formula, space group, case, theory, result
La2Ni4ZnGe3, P-4m2, constrained to the La2Rh4ZnGe3 lattice, TPSS, density of states within about 0.2 eV of the Fermi level 0.748 states/eV per atom
Ta2Se, P4/nmm, "uniaxial strain ∥ [100]: +2.4%, transverse dimensions constant", HSE06+D3(BJ), "density of states within about 0.2 eV of the Fermi level 0.409 states/eV per atom; energy relative to the unstrained cell 9.156 meV/atom; uniaxial stress, positive in tension 6.783 GPa"
Ta3CuZn2, P4/mmm, -, PBEsol+SOC, density of states within about 0.2 eV of the Fermi level 0.565 states/eV per atom
Au6BSn2, Fm-3m, -, r²SCAN+rVV10, density of states within about 0.2 eV of the Fermi level 0.296 states/eV per atom